DFT results

formula, space group, case, functional, remark, result
CoNi2Sb8, No. 2, -, LDA (VWN), -, density of states within about 0.4 eV of the Fermi energy 0.485 states/eV per atom
WHfS2Te2, No. 164, at the lattice parameters of WMoS2Te2, rev-vdW-DF2, -, density of states within about 0.4 eV of the Fermi energy 0.501 states/eV per atom
Pd5AuSn3, No. 193, at a pressure of 7.5 GPa, DFT-r2SCAN, -, density of states within about 0.4 eV of the Fermi energy 0.297 states/eV per atom
Zr5Co2SiGe3, P3m1, -, PBEsol+SOC, -, density of states within about 0.4 eV of the Fermi energy 0.718 states/eV per atom; largest local spin magnetic moment μ_spin 0.822 μB; maximum absolute m_orb over all atomic sites 0.045 μB
Rh6CoNiAl8, No. 139, "ε_biax = +3% in the (001) plane, all other strains zero", DFT-PBEsol, -, density of states within about 0.4 eV of the Fermi energy 0.410 states/eV per atom; strain energy Es 30.89 meV atom⁻¹; mean in-plane normal stress in the tension-positive convention 12.08 GPa
NbW3S7Te, P3m1, -, rVV10, -, density of states within about 0.4 eV of the Fermi energy 0.236 states/eV per atom
SnAu2H8, No. 2, uniaxial strain ∥ [100]: -0.8%, r²SCAN-L, "doubtful: the average over energy may be far from the value at the Fermi level itself, and can even change the other way", density of states within about 0.4 eV of the Fermi energy 0.036 states/eV per atom
NiSb4Te7, P-3m1, at 8 GPa, r²SCAN+rVV10, "doubtful: the average over energy may be far from the value at the Fermi level itself, and can even change the other way", density of states within about 0.4 eV of the Fermi energy 0.425 states/eV per atom